Calculated properties

According to HSE06 on r2SCAN+rVV10 geometries, the 180° domain wall on the (10-10) plane in wurtzite Al0.741Mg0.130Ti0.130N (IDB* boundary (zigzag), random-alloy model with 216 sites, one configuration only) (remark: not checked against measurements) has a domain wall energy of 179 mJ/m² and a mean barrier for uniform one-step translation of the domain wall without kinks or nuclei of 365 mJ/m².
According to r2SCAN, the 180° domain wall on (010) in polar orthorhombic (Pca21) HfO2 (with the tetragonal pattern reversed and the polar layers in register, which is locally Pbca, at -3% biaxial strain across the polar axis) (remark: not checked against measurements; a lower form on the path isn't counted) has a domain wall energy of -91.5 mJ/m² and a barrier for the whole wall to move one step with oxygen crossing the cation plane of 195.0 mJ/m².
At the HSE06 on r2SCAN+rVV10 geometries level, the (110) 180° DW in polar Pca21-phase Hf0.5Zr0.5O2 (with the tetragonal pattern kept and the polar layers shifted by half a cell, cations ordered in planes that alternate along c) (remark: not checked against measurements) shows a domain wall energy of 341.2 mJ/m² and a domain-wall migration barrier for a one-step shift of the whole wall, with O staying in its cation tetrahedron of 19.8 mJ/m².
According to r2SCAN, the 180° domain wall on (11-20) in wurtzite SiC (the armchair inversion boundary) (remark: not checked against measurements) has a domain wall energy of 529.8 mJ/m², a domain-wall motion barrier per unit wall area of 587.3 mJ/m² and a polarization jump across the domain wall of 381.9 μC cm⁻².
At the HSE06 on r2SCAN+rVV10 geometries level, the 180° domain wall on (010) in polar orthorhombic (Pca21) ZrO2 (with the tetragonal pattern reversed and the polar layers in register, which is locally Pbca) (remark: not checked against measurements) shows a domain wall energy of -0.8 mJ/m² and a barrier for the whole wall to move one step with oxygen crossing the cation plane of 223.2 mJ/m².
At the LDA on r2SCAN+rVV10 geometries level, the 180° domain wall on (10-10) in R3c LiNbO3 (X wall, -1% biaxial strain in the (0001) plane) (remark: not checked against measurements; the cell's two walls differ) shows a domain wall energy of 143.9 mJ/m² and a domain-wall motion barrier per unit wall area of 25.4 mJ/m².
At the HSE06 on r2SCAN+rVV10 geometries level, the 180° domain wall on the (11-20) plane in wurtzite Al0.542Sc0.458N (inversion domain boundary of armchair type, one random atomic arrangement on 240 sites, no configurational averaging) (remark: not checked against measurements) shows a domain wall energy of 157 mJ/m² and a mean barrier for uniform one-step translation of the domain wall without kinks or nuclei of 115 mJ/m².
According to PBEsol on r2SCAN+rVV10 geometries, the (010) 180° DW in polar Pca21-phase Hf0.964Si0.036O2 (tetragonal distortion of opposite sign in the two domains, polar layers at the same height, Pbca locally, 1 random configuration, cell size 168 sites) (remark: not checked against measurements; a lower form on the path isn't counted) has a domain wall energy of -18 mJ/m².
At the r2SCAN+rVV10 level, the 180° domain wall on (10-10) in wurtzite LiI (the zigzag inversion boundary IDB*, at -3% biaxial strain across the polar axis) (remark: not checked against measurements) shows a domain wall energy of 36.4 mJ/m², a domain-wall motion barrier per unit wall area of 86.5 mJ/m², a zero-barrier field for rigid domain-wall motion at 0 K of 23 MV/cm and a polarization jump across the domain wall of 49.9 μC cm⁻².
At the r2SCAN on r2SCAN+rVV10 geometries level, the 180° domain wall on the (10-10) plane in wurtzite Al0.926Mg0.037Hf0.037N (IDB* boundary (zigzag), random-alloy model with 216 sites, one configuration only) (remark: not checked against measurements) shows a domain wall energy of 221 mJ/m² and a mean barrier for uniform one-step translation of the domain wall without kinks or nuclei of 481 mJ/m².
At the HSE06 on r2SCAN+rVV10 geometries level, the (110) 180° domain wall in tetragonal PbTiO3 (-1% epitaxial strain, polar axis along the film normal) (remark: not checked against measurements) shows a domain wall energy of 245.7 mJ/m².
According to LDA on r2SCAN+rVV10 geometries, the 180° domain wall on the (11-20) plane in wurtzite Al0.708Sc0.292N (inversion domain boundary of armchair type, one random atomic arrangement on 240 sites, no configurational averaging) (remark: not checked against measurements) has a domain wall energy of 227 mJ/m² and a mean barrier for uniform one-step translation of the domain wall without kinks or nuclei of 169 mJ/m².